Simulation summary

ZrIBr (P21/m), gap: HSE06, wavelength: 589, thickness: 500 | r2SCAN+rVV10 | calculated Kane energy parameter of the lowest vertical band-to-band transition: 0.03 eV